Calculated properties

Crystal  Symmetry  System  experimental value  Functional  Remark  Result
HfGe2TiO8  C222  -  -  PBE  -  volumetric mass density 5.763 g/cm³; avg. NN distance rNN 1.937 Å; lattice parameter a 5.360 Å; unit-cell edge length b 10.01 Å; lattice constant c 5.365 Å; Ge–neighbour distance averaged over the 6 closest atoms 1.933 Å
monoclinic In2YAl3N6  Cm  -  -  PBEsol  -  lattice parameter a 12.47 Å; unit-cell edge length b 3.339 Å; lattice constant c 7.823 Å; volumetric mass density 5.100 g/cm³; avg. NN distance rNN 1.958 Å; Y–neighbour distance averaged over the 4 closest atoms 2.198 Å
WSe2  -  molybdenum dopant on a tungsten site (Mo_{W}) in a sheet, substituted fraction x = 1/12  -  HSE06  -  IP 5.5 eV
rhombohedral InAlO3  R3c  -  -  PBE+D3  doubtful: it includes the strain energy of another functional's geometry  formation energy per atom -2.3 eV atom⁻¹
CoNiSi4  P4/mmm  neutral Co vacancy, 24-atom cell  -  PBE  -  mean density of states in a window of roughly ±0.4 eV centred on EF 0.244 states/eV per atom
antifluorite Ir2P  -  (111) face, 12.9 Å slab  -  PBE  -  mean density of states in a window of roughly ±0.2 eV centred on EF 0.406 states/eV per atom
epsilon-GaTe  -  atomically thin sheet, 1-layer-thick film  -  LDA  -  cleavage energy 0.2 J/m2
MgAg3  -  thin (111)-oriented layer, thickness ~7 Å, Ti replacing the outermost Mg atoms  -  PBEsol  doubtful  mean density of states in a window of roughly ±0.2 eV centred on EF 1.077 states/eV per atom
tetragonal HfO2  P42/nmc  (100) face, 9.0 Å slab  -  LDA  -  IP 5.5 eV
gamma-InSe  -  atomically thin sheet, 2 monolayers  -  r2SCAN  -  IP 5.9 eV
rhombohedral Na2TaNbO6  R3  magnesium dopant on a sodium site (Mg_{Na}) (site 2 of 2), substituted fraction x = 1/6  -  PBE  doubtful  total spin moment per cell 0.250 μ_B; largest atomic spin magnetic moment 0.075 μ_B
SbGaSe2Te  R3m  sheet, 2 layers  -  PBE+D3(BJ)  -  avg. NN distance rNN 2.763 Å; thickness between the outermost atoms 16.04 Å; average layer-to-layer distance 9.428 Å
cubic ordered InSb0.75As0.25  P-43m  neutral indium interstitial (In_{i}), vs. pure elements, 32 atoms/cell  -  PBEsol  doubtful  formation energy 1.0 eV
L12-ordered CoPd3  -  -  CoPd3 (phase not stated): saturation moment per atom = 0.84 μB  PBE  -  net magnetization 0.8 μB per atom
cubic Ta3Pb  Pm-3n  niobium dopant on a tantalum site (Nb_{Ta}), x_Nb = 16.7%  -  PBE  doubtful  mean density of states in a window of roughly ±0.4 eV centred on EF 0.936 states/eV per atom
rhombohedral CdHgSeTe  R3m  -  -  PBEsol  -  cell volume per atom 32 A^3/atom
Bi  -  (11-20) film, about 12 Å thick  -  PBE  -  E_vac − EF 4.2 eV
PbS  -  atomically thin sheet  -  HSE06@PBE  -  electron affinity 2.5 eV
TaNb3As2P2  Pmm2  Si substituting for As (next to 4 Nb and 2 Ta), 25% Si  -  PBE  doubtful  mean density of states in a window of roughly ±0.4 eV centred on EF 0.363 states/eV per atom
rhombohedral CSi3  R3m  (11-20) face, 9.9 Å slab  -  LDA  -  E_vac − EF 4.9 eV
Al12AgAu3  Im-3m  -  -  MACE-MPA-0 (machine-learned potential)  -  highest phonon frequency at q = 0 for the cell used in the calculation 282.3 cm^-1; ΔH_mix relative to Al3Ag (Pm-3m) and Al3Au (Pm-3m) 1.965 meV/atom
AgAu3Hg4Te4I4  Pm  -  -  PET-OMAD-S (machine-learned potential)  -  cell volume per atom 33 A^3/atom
orthorhombic Mo3Al5  Pmmm  niobium dopant on a molybdenum site (Nb_{Mo}) (next to 8 Al and 4 Mo), x_Nb = 8.33%  -  PBEsol  -  mean density of states in a window of roughly ±0.4 eV centred on EF 0.634 states/eV per atom
rhombohedral Al2InGaO6  R3  -  -  SevenNet-l3i5+D3(BJ) (machine-learned potential)  -  K0 200 GPa